DFT results

| Formula | Space group | Method | Remark | E_f [eV atom⁻¹] | experiment |
|---|---|---|---|---|---|
| O5Ta2 | Cmmm | DFT-PBEsol | doubtful: it includes the strain energy of another functional's geometry | -2.9 | O5Ta2 (phase not stated): formation enthalpy -2090 kJ/mol (298 K) |
| ScVBi2O6 | C2/c | PBE+U | - | -2.4 | - |
| Al6Ru3Ti | Amm2 | DFT-PBEsol | - | -0.5 | - |
| HfMo2N3 | P-6m2 | PET-MAD-S 1.6 (machine-learned potential) | - | -0.8 | - |